Calculated properties

According to HSE, Al-site Zn complexed with Al-site Zn in alpha-Al2O3 [R-3c] (charge +1, spin 3/2, about C1 symmetry, nucleus: O with 3 Al at 1.89 to 1.98 Å and 1 Zn at 2.09 Å, 2.57 Å from the atom with the most spin) (remark: the ground state is unsure) has an integrated p spin density inside the atomic PAW sphere of 0.264 electrons.
At the PBEsol ΔSCF on r2SCAN+rVV10 geometries level, a C atom (in C8H13Pt; bonded to 3 H and C) of the adsorbed product of the step Pt(MeCp)Me3 → Pt(MeCp)Me2* + Me* on clean Al(111) (adsorbed at a surface density of 0.91 × 10¹⁴ per cm²) (remark: not checked against measurements; the product may have lower forms; the hole is probably overscreened in this small cell; a charge-transfer final state, so the main line may lie higher) shows a core-level C 1s binding-energy shift (relative to C bonded to 3 H and C in gaseous Pt(MeCp)Me3, after adding the adsorbate-free surface's work function) of -1.10 eV.
According to harmonic transition-state theory on rev-vdW-DF2, the reaction cyclo[CCCH2CH2CCHCH2CH2]* → cyclo[CCCH2CH2CCCH2CH2]* + H* on Ir(100) (remark: this method missed its lab check on barriers) has a log10 kf(200 °C) in s⁻¹ of 12.9, a log10 kf(300 °C) in s⁻¹ of 12.9, a log10 kf(400 °C) in s⁻¹ of 12.9 and a log10(k_rev/s⁻¹) at 300 °C, per site at unit coverages of 6.9.
At the ωB97X-D3(BJ) level, the transition state of the gas-phase oxidative addition Rh(MeCp) + CH4 → RhH(MeCp)(CH3) (step 2 of 2 along the singlet reaction coordinate) shows a modulus of the imaginary frequency ω‡ of 702 1/cm and a sum of Hirshfeld atomic charges Σq over the fragment from reactant 1 of 0.08 e.
At the DD-PBE0 on HSE06 geometries level, S on C's site next to a vacancy of Si in 4H-SiC [P63mc] (4H polytype, charge +1, spin 3/2, on the hexagonal site of Si and the quasi-cubic site of C, about Cs symmetry) (remark: a state with opposed spins is lower; the ground state is unsure) shows a net spin magnetization summed over all C sites of 2.70 electrons, a net spin magnetization summed over all S sites of 0.10 electrons and a net spin magnetization summed over all Si sites of 0.20 electrons.
At the HSE06 on r2SCAN geometries level, a Zn atom (neighbours O at 1.91, 1.96, 1.98 and 2.18 Å; nearest metal Ga at 2.78 Å; 3.26 Å from the defect) at an O vacancy (charge +2; the missing O was bonded to 1 In, 1 Ga and 2 Zn; nearest metals Zn at 1.5 Å, Ga at 2.3 Å, In at 2.4 Å, Ga at 3.2 Å and Zn at 3.3 Å) in low-density amorphous structure of InGaZnO4 at 5.53 grams per cubic centimetre (remark: such values missed their lab check; a learned potential made the glass) shows a ⁶⁷Zn quadrupolar coupling constant C_Q of 25.9 MHz and a ηQ of 0.24.
At the r2SCAN on r2SCAN+rVV10 geometries level, a C atom (in C5H5Mg; bonded to H, 2 C and Mg; one of 5 alike) of the adsorbed product of the step O-H* + MgCp2 → O-Mg(C5H5)* + CpH on Ge(100)-(2×1) with one OH and one H coadsorbed on each dimer in a non-alternating arrangement along the row (adsorbed at a surface density of 0.78 × 10¹⁴ per cm²) (remark: the product may have lower forms) shows a C Bader charge (ground state) of -0.21 e, a net Bader charge of the core-ionized carbon atom, core-hole charge included of -1.28 e, a Bader electrons gained by the adsorbate upon core-hole creation (overestimates the charge transfer) of 0.08 and a spread of initial-state C 1s binding-energy shifts over like sites (maximum minus minimum) of 0.08 eV.
At the r2SCAN+rVV10 level, GeO2(110) (rutile, initially clean) following 1:2 O-to-Br exchange of 5.6 O/nm² (1.07 nm² supercell) (remark: a rebuilt layer, which a real surface needn't reach; sensitive to the slab's thickness) shows a vacuum level shift relative to the unmodified surface, referenced to the electrostatic potential deep in the slab of -0.90 eV.
At the PBEsol + harmonic transition-state theory on rescaled r2SCAN geometries and vibrations level, an additional C atom in a-Ir45Ta55 (over-barrier hopping only, averaged over simulation cells) (remark: not checked against measurements; for H in metallic glasses such barriers are mostly above the measured ones; a learned potential made the glass; may be off by several orders of magnitude) shows a decadic logarithm of the 25 °C diffusion constant in m²/s of -52.1, a decadic logarithm of the 100 °C diffusion constant in m²/s of -43.0 and a decadic logarithm of the 400 °C diffusion constant in m²/s of -26.7.
At the HSE06-D3(BJ)//r2SCAN+rVV10 level, the reaction Si2H6(g) → Si2H5* + H* (dissociative adsorption; Si2H5 goes to the P atom and H to the Ge atom) at the two atoms of one dimer (bare Ge and bare P) on bare germanium (001) wafer surface, 2×1 reconstructed (2.56 nm² supercell) (remark: r2SCAN+rVV10 missed its lab check on barriers; its electronic state is in doubt) shows an activation barrier relative to the adsorbed state of 0.42 eV, a TS energy vs. separated reactants of -0.29 eV and an overall activation energy, largest rise from any state to a later one of 0.42 eV.
At the harmonic transition-state theory on RPBE//rev-vdW-DF2 level, TaF5* → TaF4* + F* on Cl-precovered, Si-terminated TaSi2(10-12) (7.9 Cl/nm²) (supercell area of 1.53 nm²) (remark: the surface itself rearranges; counts from the reactant's rearranged layer; the top may be too high, as its layer is in a higher form than the reactant's; may include a further rebuilding of the surface; may be too fast, as any rise to the separated fragments isn't counted) shows a log10 γ (reaction probability per gas-phase collision with the surface, no blocking by the layer, 300 °C) of -30.5.
According to DD-PBE0 on HSE06 geometries, O-site F complexed with O-site N in rutile O2Sn [P42/mnm] (charge +1, spin 1/2, about C2v symmetry, nucleus: N with 3 Sn at 2.09 to 2.15 Å, part of the defect and with the most spin) has an isotropic part of the nitrogen-14 hyperfine tensor of 32.1 MHz, a nitrogen-14 anisotropic hyperfine parameter (A∥ − a)/2 of 41.8 MHz, a ¹⁴N quadrupole coupling constant e²qQ/h of 4.02 MHz and an atomic spin population (Voronoi partitioning) of 0.937 electrons.
According to LDA on PBEsol geometries, a random distribution of Ge on the Al sublattice of AlNi [Pm-3m] (defect-to-lattice-site ratio 6.1:100, corresponding to 12% of the aluminum positions) has a DOS at EF of 0.39 states/(eV atom).
At the LAK on r2SCAN geometries level, an In atom (neighbours O at 2.16, 2.19, 2.21, 2.24 and 2.36 Å; H at 1.94 Å; nearest metal In at 2.96 Å; 1.94 Å from the defect) at interstitial H (charge -1; as H on metal; nearest metals In at 1.9 Å, In at 2.1 Å, In at 2.9 Å, In at 3.3 Å and In at 3.4 Å) in amorphous form of In2O3 (remark: such values missed their lab check, which had only other elements; a learned potential made the glass; usually not the lowest form at this charge) shows a ¹¹⁵In C_Q of 202 MHz and a ηQ of 0.72.
At the r²SCAN level, hafnium replacing silicon at the Frank partial dislocation bordering an inserted extra plane in Si [Fd-3m] (Burgers vector 1/3⟨111⟩, line along ⟨110⟩, fault plane (111), core structure: 5/7 ring, with every atom fourfold, one defect per 15.4 Å of line) shows a Hf nearest-neighbour distance at the dislocation core (q = 0) of 2.56 angstrom, a Loewdin partial charge of the hafnium atom at the dislocation core, for overall defect charge 0 of 0.63 e, a distance r from the core center, most stable site, charge state 0 of 1.8 angstrom and a percentage excess in Voronoi volume, in the pristine core, at its preferred site in charge state 0 of 5.0 %.
At the HSE06 + one-dimensional multiphonon theory level, H in an interstitial position in MgO (μ_tot(q = 0) = 1 μB, μ_tot(q = -1) = 0 μB) (remark: one charge is never the lowest (negative U); such values missed their lab check badly, and real capture can be far faster) shows a σn(T = 300 K) for direct multiphonon capture of an electron at a defect of charge 0 of 4.7e-14 cm², a σn(T = 150 K) for direct multiphonon capture of an electron at a defect of charge 0 of 6.6e-14 cm², a σn(T = 450 K) for direct multiphonon capture of an electron at a defect of charge 0 of 3.8e-14 cm², an electron trapping coefficient at 300 K via direct multiphonon emission, trap charge state 0 prior to capture of 9.2e-07 cm³/s and a local Arrhenius activation energy of the electron-capture cross-section σn at about 300 K, trap charge 0 before capture of -0.01 eV.
According to rev-vdW-DF2, the band of the bend of OH bonded to Al (mixed with the Al-O stretch of OH bonded to Al; 4 modes per cell) at the reacting site before the step O-H* + HfCl4 → O-HfCl3* + HCl on AlN(10-10) fully covered with Al–OH and N–H groups (one adsorbate per top-layer Al or N) (0.9 nm² surface cell) (remark: not checked against measurements) has an IR intensity per cell with the field normal to the surface of 78 km/mol.
According to r²SCAN, interstitial H in amorphous Ga-Sn oxide (Ga:Sn = 1:1) (mean over sites) (remark: a learned potential made the glass; not checked against measurements; the RPA puts such levels lower in energy) has a (+1/-1) CTL below the CBM (hydridic H only at charge -1) of -1.20 eV.
According to HSE, Si_Ga near the interface of the SiO2-capped polar faces of GaN (3.3 Å into GaN from interface 1, Ga-face GaN (0001) / SiO2, 4-fold N coordination) (remark: one site in one model; this method missed its lab check) has an energy of the +1/0 transition level relative to the valence-band edge of GaN of 2.94 eV, a (+1/0) charge transition level below the CBM of GaN of 0.27 eV, a thermodynamic transition level ε(+1/0) relative to the valence band maximum of amorphous SiO2 of 3.97 eV and a depth of the (+1/0) defect level below the conduction band edge of amorphous SiO2 of 3.50 eV.
According to G0W0@ωB97X-D3(BJ)//ωB97X-D3(BJ), gaseous SbF2Br (name: bromodifluoroantimony) (remark: not checked against measurements) has a BE of occupied level 8 (levels counted from the highest, degeneracies grouped) of 16.3 eV, a BE of occupied level 9 (levels counted from the highest, degeneracies grouped) of 19.5 eV, a BE of occupied level 10 (levels counted from the highest, degeneracies grouped) of 24.8 eV and a BE of occupied level 11 (levels counted from the highest, degeneracies grouped) of 36.2 eV.
At the r²SCAN level, Ni at the Σ11 STGB (boundary plane (332), tilt axis [1-10]) in fcc Cu (occupying Cu lattice sites, 3.34 solutes per nm²) (remark: the solute's site lies off the boundary plane) shows a d_min(Ni-Cu) of 2.39 angstrom, a nearest-neighbour Ni–Ni spacing (minimum) of 2.53 angstrom, a QTAIM (Bader) atomic charge of the Ni solute of -0.07 e and a GB expansion along the plane normal, referenced to the clean GB of -0.03 angstrom.
According to PBEsol + harmonic transition-state theory on rescaled r2SCAN geometries and vibrations, F_{i} diffusion in MoSi2 [I4/mmm] (direction of maximum diffusivity, which lies in the (001) plane) (remark: not checked against measurements; most of the impurity would be trapped at vacancies, so a measured diffusivity would be lower) has a common logarithm of the diffusion constant in m² s⁻¹ at 100 °C of -11.5, a common logarithm of the diffusion constant in m² s⁻¹ at 400 °C of -9.3, a common logarithm of the diffusion constant in m² s⁻¹ at 800 °C of -8.3, an activation energy for diffusion from the Arrhenius slope at 400 °C of 0.36 eV and a base-10 logarithm of the Arrhenius prefactor for diffusion in m²/s at 400 °C of -6.7.
At the r2SCAN molecular dynamics level, one impact of a neutral 50 eV Ar atom on Mo(110) surface with θ_O = 0.5 ML in threefold hollow sites and (2×1) order (0° incidence (along the normal), aimed 0.1 Å from the top Mo atom, passing an O 1.1 Å above the top at 1.77 Å and another O 1.1 Å above the top at 1.78 Å, slab temperature 0 K) (remark: one trajectory, not a mean) shows a kinetic energy of the remaining atoms at the end of the simulation (457 fs) of 7.61 eV, an end-of-run PE gain (after 457 fs) of 12.39 eV and an energy transferred to the surrounding solid, modelled by damping, over the full 457 fs trajectory of 16.14 eV.
At the HISS level, Si-site Mg complexed with Li in an interstitial position in low quartz (O2Si) (μ_tot(q = +1) = 2 μB, μ_tot(q = 0) = 1 μB) (remark: the spin is unsure; such values missed their lab check) shows a luminescence band width at 0 K for capture of an electron by the defect with charge +1 of 0.73 eV.